Computed values

RPBE on r²SCAN+rVV10 geometries predicts that the short-circuited Rh/PbZr0.5Ti0.5O3/Rh heterostructure (tetragonal P4mm film, all layers (001)-oriented) (17 cation layers, terminated in PbO, ordered (not random) alloy, fcc Rh strained to fit the film, single domain) (remark: not checked against measurements; the electrode is strained by up to 6.0%; an interface reacted) has an out-of-plane internal field E_int in the film (positive if parallel to the polarization) of 0.0 MV/cm.
TASK on r²SCAN+rVV10 geometries gives a slab of Pca2_1 Hf0.5Zr0.5O2(111) in contact on both sides with the (111) surface of short-circuited iridium electrodes (6 cation planes thick, ordered alloy, fcc Ir strained to fit the film, abrupt single-domain model, polarization counted from cubic fluorite, with 1/2 O added and 1/2 H added for each outermost cation at its top interface, polarized toward the top interface) (remark: not checked against measurements) an out-of-plane internal field E_int in the film (positive if parallel to the polarization) of 5.2 MV/cm.
TASK on r²SCAN+rVV10 geometries gives a polar Pca2_1 ZrO2(001) slab between the Ti faces of two TiC(111) electrodes shorted together (abrupt monodomain MFM stack, ferroelectric of 8 cation layers, rs-TiC strained to its lattice, P with respect to cubic fluorite) (remark: not checked against measurements; the film became distorted at an interface) an out-of-plane internal field E_int in the film (positive if parallel to the polarization) of -0.9 MV/cm.
RPBE on r²SCAN+rVV10 geometries gives a shorted capacitor of wurtzite Al0.67Sc0.33N (0001) between Mo(110) electrodes (8 cation planes thick, ordered alloy with zigzag chains of the rarer cation, bcc Mo strained to fit the film, abrupt single-domain model, with Ta in place of the metal of the electrode's first plane at its top interface, polarized away from the top interface) (remark: not checked against measurements) an out-of-plane internal field E_int in the film (positive if parallel to the polarization) of 3.8 MV/cm.
r²SCAN+rVV10 gives a short-circuited capacitor of orthorhombic Pca2_1 Hf0.5Zr0.5O2(001) with NbN(001) electrodes (8-cation-layer ordered-alloy film, NaCl-type NbN coherently strained to it, single domain, atomically abrupt interfaces, cubic fluorite as the polarization reference) (remark: not checked against measurements; the electrode is strained by up to 6.6%; the film became distorted at an interface) an out-of-plane internal field E_int in the film (positive if parallel to the polarization) of -6.5 MV/cm.
r²SCAN+rVV10 predicts that the short-circuited Cu/PbZr0.5Ti0.5O3/Cu heterostructure (tetragonal P4mm film, all layers (001)-oriented) (16 cation planes thick, ending in (Zr,Ti)O2 below and PbO above, ordered alloy, fcc Cu strained to fit the film, single domain, polarized toward the top interface) (remark: not checked against measurements) has an out-of-plane internal field E_int in the film (positive if parallel to the polarization) of -1.5 MV/cm.
PBEsol on r²SCAN+rVV10 geometries gives a shorted capacitor of polar (Pca21) Hf0.5Zr0.5O2 (001) between O-ended IrO2(100) electrodes (8 cation planes thick, ordered alloy, rutile IrO2 strained to fit the film, abrupt single-domain model, polarization counted from cubic fluorite, with 1 O added for each outermost cation at its top interface, polarized away from the top interface) (remark: not checked against measurements; the film became distorted at an interface) an out-of-plane internal field E_int in the film (positive if parallel to the polarization) of -10.5 MV/cm.
RPBE on r²SCAN+rVV10 geometries gives a shorted capacitor of polar (Pca21) Hf0.5Zr0.5O2 (001) between Ti-ended TiN(111) electrodes (8 cation planes thick, ordered alloy, rock-salt TiN strained to fit the film, single domain, polarization counted from cubic fluorite, with Sn in place of all the outermost cations at its top interface, polarized toward the top interface) (remark: not checked against measurements; an interface reacted) an out-of-plane internal field E_int in the film (positive if parallel to the polarization) of 4.2 MV/cm.
r²SCAN+rVV10 predicts that a ferroelectric o-phase (Pca21) Hf0.5Zr0.5O2 (001) layer between two grounded Ni (111) contacts (8-cation-plane slab with ordered cations, fcc Ni epitaxially strained to the slab, atomically abrupt contacts, no domain walls, zero of polarization at cubic fluorite) (remark: not checked against measurements) has an out-of-plane internal field E_int in the film (positive if parallel to the polarization) of 4.0 MV/cm.
LDA on r²SCAN+rVV10 geometries gives a shorted thin-film capacitor of wurtzite-structured Al0.67Sc0.33N(0001) with Ti-terminated TiN(111) as top and bottom electrodes (8 cation planes thick, ordered alloy with zigzag chains of the rarer cation, rock-salt TiN strained to fit the film, abrupt single-domain model, with Hf in place of all the outermost cations at its top interface, polarized toward the top interface) (remark: not checked against measurements; the electrode is strained by up to 5.6%) an out-of-plane internal field E_int in the film (positive if parallel to the polarization) of 1.8 MV/cm.
RPBE on r²SCAN+rVV10 geometries gives a polar Pca2_1 ZrO2(001) slab between the N faces of two TiN(111) electrodes shorted together (abrupt monodomain MFM stack, ferroelectric of 8 cation layers, rs-TiN strained to its lattice, P with respect to cubic fluorite) (remark: not checked against measurements; an electrode reconstructed) an out-of-plane internal field E_int in the film (positive if parallel to the polarization) of 8.9 MV/cm.
r²SCAN+rVV10 gives a shorted thin-film capacitor of wurtzite-structured Zn0.67Mg0.33O(0001) with Ir-terminated IrAl(001) as top and bottom electrodes (8 cation layers thick, ordered alloy with zigzag minority-cation chains, CsCl-type IrAl strained to match the film, abrupt interfaces, single domain) (remark: not checked against measurements; the electrode is strained by up to 6.2%; a band edge is near the Fermi level in r2SCAN+rVV10, so carriers may spill into the film) an out-of-plane internal field E_int in the film (positive if parallel to the polarization) of 4.1 MV/cm.